At the optB88-vdW//rev-vdW-DF2 level, the reaction BH3* → BH2* + H* on Ir(111) precovered with 1.9 hfac per nm² (1.61 nm² cell, hfac: hexafluoroacetylacetonate) (remark: not checked against measurements) shows a reaction energy E_rxn, non-interacting separate adsorbates of 0.04 eV.

According to RPBE//rev-vdW-DF2, the reaction HCN* → CN* + H* on Al-terminated D023-ZrAl3(110) (remark: not checked against measurements) has a reaction energy E_rxn, non-interacting separate adsorbates of 0.06 eV.

According to RPBE//rev-vdW-DF2, HCOOH* → COOH* + H* on Rh(211) precovered with 5.6 Cl/nm² (1.07 nm² cell) (remark: not checked against measurements; the layer rearranges into a higher form than its reference, and a lower one may exist) has a reaction energy E_rxn, non-interacting separate adsorbates of 0.23 eV.

According to HSE06-D3(BJ)//r2SCAN+rVV10, the reaction O-H* + Co(iPr-amd)2 → O-Co(iPr-amd)* + HiPr-amd (first ligand exchange; iPr-amd = N,N'-diisopropylacetamidinato) on hydroxylated α-cristobalite SiO2(101) with 4.9 single silanols per nm² (1.63 nm² cell) (remark: not checked against measurements) has an energy of the separated products relative to the separated reactants of -0.58 eV, a ΔE_rxn from the separated reactants to the adsorbed products, prior to desorption of -1.97 eV and an energy required to desorb the gaseous product of 1.39 eV.

At the RPBE//r2SCAN+rVV10 level, the reaction O-H* + GaMe2(OiPr) → O-GaMe(OiPr)* + CH4 (first ligand exchange) on hydroxylated β-Ga2O3(010), with 5.8 terminal OH and 5.8 bridging OH per nm² (1.37 nm² cell) (remark: not checked against measurements; other bonds change too) shows a ΔE_rxn from the separated reactants to the adsorbed products, prior to desorption of -0.83 eV.

According to optB88-vdW//rev-vdW-DF2, the reaction Al(CH3CH(CH2)CH3)2(dmap)* → Al(CH3CH(CH2)CH3)(dmap)* + CH3CH(CH2)CH3* on Al-terminated NiAl(100) (dmap: 1-dimethylamino-2-propoxide) (remark: this method puts whole depositions too far uphill) has a reaction energy E_rxn, non-interacting separate adsorbates of -0.52 eV.

At the r2SCAN on r2SCAN+rVV10 geometries level, the reaction Si-Si + HBr → Si-Br + H-Si of one molecule with one Si-Si bond in a-SiO_x with x = 1.75 (simulation cell: Si40O70) (at one 2.32 Å bond picked for a low transition state, with the attacked Si bonded to 3 O and 1 Si, and the leaving Si to 3 O and 1 Si at angles of 104°, 114° and 115° to the bond) (remark: the same calculation in r2SCAN+rVV10 missed its lab check on reaction energies; the glass is a bond-switching model; other bonds change too) shows a ΔrE relative to the infinitely separated molecule and glass, negative if exoergic of 0.42 eV.

At the rev-vdW-DF2 level, the reaction HCOOH* → HCO* + OH* on Ru(0001) precovered with 3.1 Me-amd per nm² (1.59 nm² cell, Me-amd: N,N'-dimethylacetamidinate) (remark: not checked against measurements; an adsorbed state may be short-lived) shows a reaction energy E_rxn, non-interacting separate adsorbates of -0.59 eV.

According to optB88-vdW//rev-vdW-DF2, the reaction Mo((CH3)3CN)2(NH3)* → Mo((CH3)3CN)2* + NH3* on Mo/N-terminated β-Mo2N(001) (remark: this method puts whole depositions too far uphill; the program warned about an electronic state) has a reaction energy E_rxn, non-interacting separate adsorbates of -0.70 eV.

According to rev-vdW-DF2, CCCHCCF* dissociating to CCCHCC* + F* on Al/Cu-terminated θ-CuAl2(101) (remark: not checked against measurements) has a reaction energy E_rxn, non-interacting separate adsorbates of -1.75 eV.

According to optB88-vdW//rev-vdW-DF2, the reaction SiF3I* → SiF3* + I* on Si-terminated ZrSi2(021) (axes c < a < b) (remark: not checked against measurements) has a reaction energy E_rxn, non-interacting separate adsorbates of -1.73 eV.

According to r2SCAN+rVV10, the reaction AlCl3(g) → AlCl2* + Cl* (dissociative adsorption) at the two atoms of one dimer (bare Si and bare Si) on otherwise H-saturated 3C-SiC(001)-2×1 slab (1.52 nm² cell) (remark: not checked against measurements) has a reaction energy ΔE, separated reactants → product of -2.90 eV.

According to r2SCAN+rVV10//rev-vdW-DF2, the reaction Ni(Me-amd)* → Ni* + Me-amd* on Si-terminated NiSi2(111) precovered with 5.2 CH3 per nm² (1.15 nm² cell, Me-amd: N,N'-dimethylacetamidinate) (remark: this method puts whole depositions too far uphill) has a reaction energy E_rxn, non-interacting separate adsorbates of 0.18 eV.

At the optB88-vdW//rev-vdW-DF2 level, the surface reaction CH3CN(ads) → CH2CN(ads) + H(ads) on CoAl(110) (Al/Co termination, Al precoverage 14.3 nm⁻²) (0.91 nm² cell) (remark: not checked against measurements) shows a reaction energy E_rxn, non-interacting separate adsorbates of -0.41 eV.

According to optB88-vdW//rev-vdW-DF2, the reaction Ti(CH3)Cp2* → TiCp2* + CH3* on Si/Ti-terminated C54-TiSi2(131) (axes a < b < c) (remark: this method puts whole depositions too far uphill; an adsorbate's ring lies on the surface, and has nearly left its metal) has a reaction energy E_rxn, non-interacting separate adsorbates of -0.64 eV.

According to optB88-vdW//rev-vdW-DF2, the bond-breaking step that turns adsorbed HCN into adsorbed CN plus hydrogen adatom on Ni/Si-terminated NiSi(111) (remark: not checked against measurements) has a reaction energy E_rxn, non-interacting separate adsorbates of 0.37 eV.

At the rev-vdW-DF2 on r2SCAN+rVV10 geometries level, the reaction Sr-O + H2 → Sr-H + H-O of one molecule with one Sr-O bond in SrTiO3 glass (at one 2.47 Å bond picked for a low product, with the attacked Sr bonded to 8 O, and the leaving O to 1 Ti and 2 Sr at angles of 102° and 117° to the bond) (remark: the same calculation in r2SCAN+rVV10 missed its lab check on reaction energies; a learned potential made the glass; other bonds change too; the search is unsure in glasses with a metal; reducing the cations instead may be far more favourable; the attacked bond doesn't fully break) shows a ΔrE relative to the infinitely separated molecule and glass, negative if exoergic of 0.22 eV.

At the RPBE//rev-vdW-DF2 level, the reaction HCl* → Cl* + H* on Ru/Si-terminated CsCl-type RuSi(110) precovered with 8.2 Cl per nm² (0.97 nm² cell) (remark: not checked against measurements; the surface itself rearranges; the layer rearranges into a higher form than its reference, and a lower one may exist; the layer rearranges into a lower form than its reference; the layer has a lower arrangement that the search missed; the search may have missed a lower arrangement of the layer) shows a reaction energy E_rxn, non-interacting separate adsorbates of 0.97 eV.

According to r2SCAN+rVV10, the etch step *RuF3 + *F → RuF4(g) (the Ru is an adatom, and takes F from the terrace) on RuAl(110) with 4.0 F per square nanometre adsorbed on its terrace (1.00 nm² cell) (remark: not checked against measurements; a structure isn't fully relaxed; r2SCAN+rVV10's magnetism here may be an artefact) has a reaction energy to the most stable adsorbed product state found of 0.15 eV.

At the HSE06-D3(BJ)//r2SCAN+rVV10 level, the reaction SiHCl2* → SiHCl* + Cl* (decomposition of an adsorbed fragment; the group's Cl moves to a surface Si atom that is three or more bonds from its site, and its Si atom bonds to a surface Si atom that is two bonds from its site) at the two atoms of one dimer (Si-SiHCl2 and Si-H) on otherwise clean Si(001)-2×1 (2.36 nm² cell) (remark: not checked against measurements; the reference surface relaxed to a lower form) shows a ΔE to the best-site product found of -0.76 eV.

At the r2SCAN+rVV10//rev-vdW-DF2 level, the bond-breaking step that turns adsorbed CH3CH(CH3)O into adsorbed CH3C(CH3)O plus hydrogen adatom on Si/Ti-terminated Ti5Si3(0001) (remark: not checked against measurements; run without spin, with rev-vdW-DF2's change with spin added; the program warned about an electronic state) shows a reaction energy E_rxn, non-interacting separate adsorbates of -0.49 eV.

According to RPBE//rev-vdW-DF2, the reaction Hf(CH3)(Cp)* → Hf(CH3)* + (Cp)* on Hf/N-terminated HfN(100) (remark: this method puts whole depositions too far uphill) has a reaction energy E_rxn, non-interacting separate adsorbates of 1.43 eV.

At the RPBE//r2SCAN+rVV10 level, the reaction OH* + H2O2 → OOH* + H2O (surface group's replacement) on hydroxyl-covered (0001) face of hexagonal La2O3 with an areal density of 10.0 OH nm⁻² (1.20 nm² cell) (remark: not checked against measurements; the product isn't quite the equation's) shows an energy of the separated products relative to the separated reactants of -0.17 eV, a ΔE_rxn from the separated reactants to the adsorbed products, prior to desorption of -0.16 eV and an energy required to desorb the gaseous product of -0.02 eV.

At the optB88-vdW//rev-vdW-DF2 level, SiHF* dissociation to SiH* + F* at the (111) surface of platinum (remark: not checked against measurements) shows a reaction energy E_rxn, non-interacting separate adsorbates of 1.66 eV.

According to RPBE//rev-vdW-DF2, the reaction Mo(CH2CHCH2)Cp(CO)2* + O* → Mo(CH2CCH2)Cp(CO)2* + OH* on Mo(111) (remark: this method puts whole depositions too far uphill) has a reaction energy E_rxn, non-interacting separate adsorbates of -0.13 eV.

According to r2SCAN+rVV10//rev-vdW-DF2, the reaction Ni(iPr-amd)* + H* → Ni* + HiPr-amd* on Al-terminated Ni2Al3(10-11) (HiPr-amd: N,N'-diisopropylacetamidine, iPr-amd: N,N'-diisopropylacetamidinate) (remark: this method puts whole depositions too far uphill) has a reaction energy E_rxn, non-interacting separate adsorbates of 0.59 eV.

At the r2SCAN+rVV10//rev-vdW-DF2 level, the reaction SiBr2I* → SiBr2* + I* on Si-terminated HfSi(210) (axes b < c < a) (remark: not checked against measurements) shows a reaction energy E_rxn, non-interacting separate adsorbates of -0.31 eV.

According to optB88-vdW//rev-vdW-DF2, the SiH2CH3–H bond-breaking step SiH3CH3* → SiH2CH3* + H* on Si-terminated CoSi2(111) with 5.4 CH3 nm⁻² preadsorbed (1.12 nm² cell) (remark: not checked against measurements; the surface itself rearranges) has a reaction energy E_rxn, non-interacting separate adsorbates of -0.86 eV.

According to HSE06-D3(BJ)//r2SCAN+rVV10 with a ωB97M-V cluster correction, the reaction N-H* + N-Si(NH2)3* → (N)2Si(NH2)2* + NH3 (condensation; following N-H* + SiCl4 → N-SiCl3* + HCl and then N-SiCl3* + NH3 → N-SiCl2(NH2)* + HCl and then N-SiCl2(NH2)* + NH3 → N-SiCl(NH2)2* + HCl and then N-SiCl(NH2)2* + NH3 → N-Si(NH2)3* + HCl; the grafted Si is bonded to one NH of the surface) on β-Si3N4(0001) with 6.0 NH2 and 6.0 NH per nm² (1.50 nm² cell) (remark: not checked against measurements; the by-product is still bonded) has a reaction energy excluding product desorption of 1.70 eV.

According to RPBE//r2SCAN+rVV10, the reaction SbH* → Sb* + H* (decomposition of an adsorbed fragment; the group's H moves to a surface Ge atom that is two bonds from its site) bridging the two atoms of one dimer (Ge and Ge) on Ge(001) 2×1 surface without co-adsorbates (2.56 nm² cell) (remark: not checked against measurements) has an energy of the products relative to the reactants of 0.18 eV.

According to rev-vdW-DF2, the elementary step CH3NC(CH3)NCH2* + O* → CH3NC(CH3)NCH* + OH* on Cu(111) (remark: not checked against measurements) has a reaction energy E_rxn, non-interacting separate adsorbates of -0.02 eV.

At the optB88-vdW//rev-vdW-DF2 level, SiH4* → SiH3* + H* on Co/Si-terminated CoSi(100) with 1.3 iPr-amd per nm² (1.56 nm² cell, iPr-amd: N,N'-diisopropylacetamidinate) (remark: not checked against measurements; it may split as it lands) shows a reaction energy E_rxn, non-interacting separate adsorbates of -0.34 eV.